Task: estimate the transition-state theory on HSE06-D3(BJ)//r²SCAN+rVV10 result for the reaction B2H6(g) → BH3* + BH3* (dissociative adsorption; the two halves go to opposite ends of two neighbouring dimers) at whichever two nearby dimer atoms give the lowest path (bare Si and bare Si) on clean Si(001)-(2×1) (surface cell area 2.36 nm²) (remark: r2SCAN+rVV10 missed its lab check on barriers).
Answer: log10 of the rate of crossing the barrier in s⁻¹ (from the gas at 1 Torr, per free site, 400 °C) 4.6, log10 of the rate of crossing the barrier in s⁻¹ (from the gas at 1 Torr, per free site, 600 °C) 4.1, log10 of the rate of crossing the barrier in s⁻¹ (from the gas at 1 Torr, per free site, 800 °C) 3.8 and log10 of the rate of crossing the barrier in s⁻¹ (from the gas at 1 Torr, per free site, 1000 °C) 3.7

Task: estimate the G0W0 from r²SCAN + r²SCAN relaxation energies result for the Rh_Ga defect in Ga3AlP4 in P-43m, #215 (ordered alloy) (remark: less sure for a partly filled d or f shell; a charge may not be stable; a lower state may be missing; not converged with the cell's size; not checked against measurements).
Answer: transition level above valence band (+2/+1) 0.18 eV

Task: estimate the r²SCAN+rVV10 result for V/1T-HfSe2 monolayer with one upper-face Se monovacancy (one V atom, no substrate) (remark: not checked against measurements; may not be converged).
Answer: barrier to pass through the sheet from where it lands (from above) 1.91 eV and barrier to pass through the sheet from where it lands (from below) 1.95 eV

Q: What does r²SCAN+rVV10 give for pristine hexagonal-phase La2O3(0001) slab after HCl adsorption at 11.6 per nm² (surface unit cell of 1.20 nm²) (remark: a rebuilt layer, which a real surface needn't reach)?
A: The number of broken back bonds in the cell is 35.

Task: estimate the RPBE//rev-vdW-DF2 result for the elementary step Ta(CH3)3Cl2* → Ta(CH3)2Cl2* + CH3* over the Al termination of Al3Ta(110) in the presence of preadsorbed hydrogen (17.2 atoms/nm²) (1.4 nm² surface supercell) (remark: the surface itself rearranges; the layer rearranges into a higher form than its reference, and a lower one may exist; the search may have missed a lower arrangement of the layer; may include a further rebuilding of the surface; only an estimate, as no saddle converged; DFT didn't follow the whole path; the clean surface's value is doubtful; it binds differently on the clean surface).
Answer: energy of the transition state less that on the clean surface, both relative to the gas 0.73 eV

Task: estimate the HSE06 result for the Ge_Zr-F_i complex in m-zirconia (charge 0, spin 1/2, about C1 symmetry, nucleus: O with 3 Zr at 2.04 to 2.11 Å, 4.58 Å from the atom with the most spin) (remark: a lower, rearranged state exists).
Answer: net p spin on the atom (in its PAW sphere) 0.015 electrons

Task: estimate the RPBE//rev-vdW-DF2 result for the elementary reaction Hhfac* → hfac* + H* at the (100) face of iridium (Hhfac: hexafluoroacetylacetone (enol), hfac: hexafluoroacetylacetonate).
Answer: activation barrier from the adsorbed reactant 0.83 eV and energy of the transition state relative to the gas-phase reactant 0.42 eV

Task: estimate the rev-vdW-DF2 result for IrF6* dissociation to IrF5* and F* on the Al/Ir-terminated IrAl(110) surface at a preadsorbed Al coverage of 3.9 nm⁻² (1.02 nm² surface supercell) (remark: this method missed its lab check on clean surfaces' barriers; an adsorbed state may be short-lived; it may split as it lands; only an estimate, as no saddle converged; the top lies below the separated reactants or products).
Answer: activation barrier from the adsorbed reactant -0.05 eV

Task: estimate the r2SCAN result for polar orthorhombic (Pca21) HfO2 with N on 3.12% of the anion sites and compensating vacancies on 1.56% of the O sites ((001) film at -2% biaxial strain, Hf32O61N2 cell, uniform polarization reversal through the tetragonal structure) (remark: not checked against measurements).
Answer: energy of the reversed state relative to the start, with the dopants left in place 16.4 meV per formula unit and spontaneous polarization (half the charge switched along c) 54.6 μC/cm²

Task: estimate the DD-PBE0 on HSE06 geometries result for the Sn_Ge-v_Si complex in zinc-blende SiGe (an ordered alloy, charge +1, spin 1/2, about Cs symmetry, nucleus: Si with 4 Ge at 2.39 to 2.40 Å, 2.4 Å from the atom with the most spin, mean of 2 alike) (remark: sensitive to the k-mesh).
Answer: net spin on the atom (in its Voronoi cell) 0.035 electrons

Q: What does r²SCAN-D4/SMD//B3LYP-D4 give for Si-C bond cleavage of the Si(OH)3-CF3 cluster by molecular HF in aqueous solution (pristine or plasma-exposed low-k film model) (1 M etchant, 3 more waters treated explicitly, associative channel) (remark: this method missed its lab check; the change with temperature is unreliable)?
A: The log10 of the Eyring rate per bond in s⁻¹ (80 °C, 1 mol/L of etchant) is 0.3.

Task: estimate the LC-ωPBE-D3(BJ)/SMD//B3LYP-D4 result for Si-Br cleavage by HF(aq) in SiH3-Br (1 M etchant, 3 more waters treated explicitly, associative channel) (remark: this method missed its lab check; no saddle was found, so a constrained structure stands in for it).
Answer: Gibbs energy of the second transition state relative to the separated reactants (Si-Br breaks, 25 °C) -0.6 kJ/mol

Task: estimate the ωB97M-V/C-PCM//B3LYP-D4 result for the B-O bond-breaking reaction in wet etching of borosilicate glass (modeled as a B(OH)2-OSi(OH)3 cluster) by aqueous OH⁻ (1 M etchant, 6 more waters treated explicitly, associative channel) (remark: this method missed its lab check).
Answer: Gibbs energy of the product complex relative to the separated reactants (25 °C) -17.0 kJ/mol

Q: What does HSE06 give for C at an interstitial site near the interface between (0001)-oriented 4H-SiC and its Al2O3 overlayer (0.6 Å into the amorphous Al2O3 from interface 2, the C face, (000-1), of 4H-SiC against Al2O3, bonded to 1 C + 1 O at charge +2, bonded to 1 Al + 1 C + 1 O at charge -4, Fermi level at the VBM of 4H-SiC, against graphite) (remark: one site in one model; includes a wider rearrangement of the stack; not converged with the cell's size; not checked against measurements)?
A: The formation energy (charge -2) is 4.05 eV, the formation energy (charge -3) is 6.18 eV and the formation energy (charge -4) is 7.67 eV.

Task: estimate the ωB97M-V/C-PCM//B3LYP-D4 result for the HF2⁻-induced splitting of the Ti–O bond in a water-solvated titanium silicate cluster (TiF3-OSi(OH)3) (3 additional explicit H₂O, etchant at 1 mol L⁻¹, path starting with binding of the new group at the metal center) (remark: this method missed its lab check; includes the metal's uptake of water; the metal may hold too few waters; forms with a further bridge, which can be much lower, were left out).
Answer: Gibbs energy of the fourth transition state relative to the separated reactants (Ti-O breaks, 25 °C) -64.7 kJ/mol and Gibbs energy of the product complex relative to the separated reactants (25 °C) -104.4 kJ/mol

Q: What does r2SCAN give for Ga solute atom in the Σ9 (221)/[1-10] symmetric tilt GB of face-centred cubic Cu (solute coverage of one atom per 0.77 nm²) (remark: not checked against measurements)?
A: The free-surface segregation energy from a substitutional site in bulk Cu (negative if bound) (solute at its most stable site on either fracture surface) is -0.47 eV.

Q: What does r2SCAN give for the Al_Si-P_Si complex in zircon (ZrSiO4) (charge 0, Cs symmetry, local vibrational mode: the only one) (remark: may lie within the host's longitudinal optical band)?
A: The share of the mode's kinetic energy (on the defect's P) is 0.30, the share of the mode's kinetic energy (on an O 1.54 Å from the defect's P, the highest in share of 4 such) is 0.12, the share of the mode's kinetic energy (on an O 1.54 Å from the defect's P, the 2nd highest in share of 4 such) is 0.12, the share of the mode's kinetic energy (on an O 1.54 Å from the defect's P, the 3rd highest in share of 4 such) is 0.11, the share of the mode's kinetic energy (on an O 1.54 Å from the defect's P, the 4th highest in share of 4 such) is 0.09 and the angle of the motion from the c axis (for the defect's P) is 1 degrees.

Task: estimate the r²SCAN on r²SCAN+rVV10 geometries result for a free-standing rutile (P42/mnm) TiO2(101) slab with 6 cation layers (1 × (one O → 2 Cl) per face, 2×1 cell, 50 Å²) (remark: not checked against measurements; these methods wrongly put other TiO2 phases below rutile).
Answer: energy relative to the bulk rutile (P42/mnm) phase and free HCl and H2O at 0 K 202.0 meV per cation

Task: estimate the r2SCAN result for Mg on Ga's site next to Si on Ga's site in wurtzite GaN in P63mc (charge 0, atom: Si with 4 N at 1.74 to 1.79 Å, part of the defect).
Answer: Bader charge of Si (ground state) 3.04 e

Task: estimate the PBEsol ΔSCF on r²SCAN+rVV10 geometries result for a C atom (in C2H7NOSb; bonded to 3 H and N; C-N 1.47 Å) of the adsorbed product of the step O-Sb(NMe2)2* + H2O → O-Sb(NMe2)(OH)* + HNMe2 (earlier: Sb(NMe2)3 binds at O-H and loses NMe2 as HNMe2) on SiO2(101) (α-cristobalite, single SiOH: 4.9 nm⁻²) (surface coverage 0.61 nm⁻²) (remark: its lab check passed, but had no case like this; the product may have lower forms; less sure, as electrons probably drifted into a level that the hole pulls down).
Answer: core-level C 1s binding energy (from the vacuum level of the adsorbate-free surface, calibrated to one measured line) 291.91 eV

Q: What does HSE06 give for a near-interface Si dangling bond with three Si back-bonds at Al2O3/Si(001) (0.9 Å into the Si from interface 1, the upper (001) face of Si against Al2O3, total charge 0, reaction: Si• + HF → Si-F + H) (remark: one path at one site in one model; not checked against measurements)?
A: The reaction energy from separated reactants to separated products is 0.69 eV.

Task: estimate the PBEsol result for Re/Pt(111) (single adatom) (remark: the same calculation in r2SCAN+rVV10 missed its lab check on barriers).
Answer: hopping diffusion barrier in the easiest direction 0.540 eV and barrier for exchange with a surface atom 1.040 eV

Q: What does HSE06 give for In_Hf point defect close to the interface of amorphous HfO2 on amorphous InGa3Zn2O8 (d = 1.5 Å from interface 1 into a-HfO2, local coordination 5 × O) (remark: one site in one model; this method missed its lab check)?
A: The isotropic O-17 hyperfine coupling of the atom with the most spin (charge state 0) is -45.4 MHz.

Task: estimate the r2SCAN result for cleavage on the (100) plane of VAl3 in I4/mmm (D022 structure, cut between atomic planes 1.87 Å apart, with V and Al outermost on both sides) (remark: r2SCAN probably overstates the clean faces' magnetism).
Answer: rigid separation energy (at a rigid opening of 0.15 Å) 0.112 J/m², rigid separation energy (at a rigid opening of 0.3 Å) 0.401 J/m², rigid separation energy (at a rigid opening of 0.45 Å) 0.800 J/m², rigid separation energy (at a rigid opening of 0.49 Å) 0.915 J/m², rigid separation energy (at a rigid opening of 0.6 Å) 1.230 J/m² and rigid separation energy (at a rigid opening of 0.8 Å) 1.739 J/m²

Q: What does PBEsol on r²SCAN geometries give for Rh diffusion by exchange with a vacancy in WSi2 (tungsten disilicide) in I4/mmm, #139 (substitutional on the W site, paired with V_W) (remark: not checked against measurements; may not be converged with the cell's size)?
A: The solute-vacancy binding energy (positive if they attract) is 0.26 eV.

Task: estimate the r²SCAN on HSE06 geometries result for the B_Al-N_i complex in AlN (aluminum nitride) (q = 0, S = 1/2, approximate Cs symmetry).
Answer: net spin on all the Al atoms 0.05 electrons, net spin on all the B atoms -0.01 electrons and net spin on all the N atoms 0.95 electrons

Task: estimate the r2SCAN result for Ag on N's site in TiTaN2 in I41/amd (an ordered alloy) (remark: not checked against measurements).
Answer: solution energy (against bulk Ag and N2) 8.25 eV

Q: What does HSE06 give for the Cr_Hf defect in HfZrO4 (HZO) in Pc, #7 (polar orthorhombic phase, alternating Hf/Zr (001) layers, charge state +1, S = 1/2, approximately C1 symmetry) (remark: may be spin-contaminated)?
A: The net spin on all the Cr atoms is 1.22 electrons, the net spin on all the Hf atoms is 0.01 electrons, the net spin on all the O atoms is -0.23 electrons and the net spin on all the Zr atoms is 0.01 electrons.

Task: estimate the G0W0@ωB97X-D3(BJ)//ωB97X-D3(BJ) result for gaseous NbI5 (name: niobium pentaiodide) (remark: not checked against measurements).
Answer: binding energy of occupied level 1 (counted from the highest, with levels of like energy grouped) 8.9 eV, binding energy of occupied level 2 (counted from the highest, with levels of like energy grouped) 9.3 eV, binding energy of occupied level 3 (counted from the highest, with levels of like energy grouped) 9.8 eV, binding energy of occupied level 4 (counted from the highest, with levels of like energy grouped) 10.9 eV, binding energy of occupied level 5 (counted from the highest, with levels of like energy grouped) 11.1 eV and binding energy of occupied level 6 (counted from the highest, with levels of like energy grouped) 11.6 eV

Q: What does PBE0-D3(BJ)//ωB97X-D3(BJ) give for the gas-phase dissociative electron attachment e⁻ + PtF(acac) → PtF⁻ + acac (acac: acetylacetonato) (remark: not checked against measurements)?
A: The thermochemical threshold energy at 0 K is 1.60 eV.

Task: estimate the rev-vdW-DF2 result for decomposition of adsorbed Al(CH3)3 to adsorbed Al(CH3)2 and adsorbed CH3 on Ru(0001) with 9.8 preadsorbed O atoms per nm² (1.02 nm² surface supercell) (remark: this method missed its lab check on clean surfaces' barriers; any barrier to entering the layer is left out; no saddle, as the path falls straight to the products; the top lies below the separated reactants or products).
Answer: energy of the proposed path's top relative to the gas-phase reactant -1.51 eV

Q: What does B2GP-PLYP-D3(BJ)//ωB97X-D3(BJ) give for the gas-phase reaction e + BCl2(NiPr2) → BCl(NiPr2) + Cl⁺ + 2e (remark: not checked against measurements)?
A: The thermochemical threshold energy at 0 K is 17.87 eV.